Formula, Space group, System, Theory, Remark, Result
amorphous InGaZnO4 (cooled at 270 K/ps), -, "O atom (bonded to 2 In and 2 Zn at 1.92 to 2.21 Å), defect-free, quenched sample 3", DFT-r2SCAN, such values missed their lab check; a learned potential made the glass, ¹⁷O quadrupole coupling constant (C_Q) 3.66 MHz; EFG tensor asymmetry 0.66
rhombohedral Sb2Te3, R-3m, "O on Te's site, on the 6c site with 3 Sb neighbours at a mean 3.00 Å", DD-RSH-CAM, -, O–Sb nearest-neighbour bond length for charge 0 2.00 angstrom; off-centre displacement of the O atom at charge 0 1.14 angstrom
OH-terminated amorphous SiO2 (4.1 OH nm⁻²), -, "reaction C11H19O2* + H* → Hthd at a full inhibitor layer of 2,2,6,6-tetramethyl-3,5-heptanedione (enol) (bound by Hthd + OH* → C11H19O2* + H2O; 1.4 per nm²), 1.45 nm² supercell", transition-state theory on rev-vdW-DF2//r2SCAN+rVV10, r2SCAN+rVV10 missed its lab check on layers' densities and losses; one patch of a glass that a learned potential made; the loss may only thin the layer; the reference surface relaxed to a lower form; the slab has a lower form, "lg(r_net / s⁻¹) per site, competing pathways excluded, T = 150 °C -16.4; lg(r_net / s⁻¹) per site, competing pathways excluded, T = 250 °C -9.7; lg(r_net / s⁻¹) per site, competing pathways excluded, T = 350 °C -5.3; lg(r_net / s⁻¹) per site, competing pathways excluded, T = 450 °C -2.3"
4H-CSi, -, "B_{Si}, at a hexagonal (h) Si lattice site, total spin moment 1 μB in the 0 charge state and 0 μB in the -1 charge state", DFT-r2SCAN, such values missed their lab check, "effective phonon energy at charge 0, 0/-1 configuration coordinate 34 meV; E_rel (q = -1, from the q = 0 geometry) 0.97 eV; dimensionless Huang–Rhys coupling constant S for the defect relaxing in charge state -1 from its charge 0 geometry 13; effective phonon energy at charge -1, 0/-1 configuration coordinate 75 meV; full width at half maximum of the emission band at 0 K for electron capture at charge 0 0.56 eV"
bare Ru(0001) as against amorphous SiO2 with 4.1 × 10¹⁴ OH/cm², -, "initial uptake of pentakis(dimethylamido)tantalum after the inhibitor acetylacetone (enol) (100 Pa; a layer with a one-molecule gap in each cell wherever it stays), precursor supplied at 10 Pa", transition-state theory on optB88-vdW//r2SCAN+rVV10 (no better than guessing on published processes), "r2SCAN+rVV10 missed its lab check on sticking probabilities; first steps on ideal surfaces, not a film's selectivity; one patch of a glass that a learned potential made; the slab has a lower form; this approach missed its lab check on selectivity", log10 of the uptake selectivity for Ru(0001) over SiO2 (ratio of rates) at 150 °C -1.8; log10 of the uptake selectivity for Ru(0001) over SiO2 (ratio of rates) at 250 °C -3.5; log10 of the uptake selectivity for Ru(0001) over SiO2 (ratio of rates) at 350 °C -4.6
C14 Laves phase Ag2K, -, -, DFT-r2SCAN, -, lattice parameter along the a axis 5.810 angstrom; c 9.885 angstrom
AlNi, "Pm-3m, cubic", "free-standing 0.86 nm diameter [110] nanowire, Al10Ni10 per period, 20 atoms in total", DFT-r2SCAN, this method missed its lab check on elements' work functions, work function Φ 4.38 eV
layered hexagonal (held flat) Ga0.75Sc0.25N with O on 12.5% of anion sites and compensating vacancies on 4.17% of cation sites, -, "fully relaxed, single Ga34Sc12N42O6 SQS", r2SCAN+rVV10, not checked against measurements, unit-cell edge length a 3.428 angstrom; lattice parameter c 4.517 angstrom
alpha-Al2O3, -, "C_{Al}, charge +2, spin 1/2, about C1 symmetry, nucleus: C with 3 O at 1.29 to 1.30 Å, part of the defect, 2.85 Å from the atom with the most spin", DD-PBE0 on HSE06 geometries, -, isotropic ¹³C hyperfine coupling constant -0.09 MHz; axial component b of the carbon-13 hyperfine tensor (A∥ = a + 2b) 0.84 MHz; local spin population from Voronoi analysis 0.000 electrons
one gold atom on an unsupported 1H-phase MoTe2 monolayer with one tellurium vacancy on the upper side, -, at the saddle point for penetration through the sheet, r2SCAN+rVV10, -, ΔE_def(sheet) 2.51 eV
"Co (0001), bare", -, "reaction [C2H5O]* + MoO2Cl2 → Cl* + [C2H5O]MoO2Cl* at a full inhibitor layer of ethanol (bound by EtOH → C2H5O* + ½ H2; 5.4 per nm²), less one molecule per cell,, 1.47 nm² supercell", r2SCAN+rVV10, not checked against measurements; a lower path may exist; the reference layer relaxed to a lower form; the top may be a constrained point on the way into the layer, TS energy relative to separated reactants -0.64 eV
monoclinic O2Zr, "P21/c, monoclinic", "V_{O}-V_{O} associate, charge -1, spin 1/2, on the O site with 4 Zr at a mean 2.21 Å and the O site with 4 Zr at a mean 2.21 Å, about Ci symmetry, nucleus: Zr with 5 O at 2.06 to 2.26 Å, with the most spin, mean of 2 alike", r2SCAN on HSE06 geometries, "hardly checked against measurements for such a metal; much of the isotropic part may be the PAW potential's error; the isotropic part is numerically unsure by about 3 MHz; the orbital term is left out, and may be large; the isotropic part lacks core polarization; in a test radical the isotropic part was over 25% off the all-electron value", ⁹¹Zr isotropic hyperfine coupling constant -8.22 MHz